PET-OMat-S (machine-learned potential) gives Ga3AgSn (space group R3m) (remark: doubtful: it relaxed to a cell whose proportions differ from the given one's by over 8%) a Hill shear modulus of 8.61 GPa, a VRH Young's modulus of 24.41 GPa, a ν_VRH of 0.417, a longitudinal sound velocity vl (polycrystalline) of 2.948 km/s, an isotropic aggregate VS of 1.109 km/s and a ΘD (elastic) of 136.5 K. WC gives cubic VCaO₃ (space group Pm3̄m) (remark: doubtful) a maximum local spin moment of 0.000 Bohr magnetons.